DFT results

HSE06 run on Pd2 Ta1 (space group Immm, No. 71), Ag on the Ta site, sublattice concentration 1/9 finished: ΔE_sub = 1.4 eV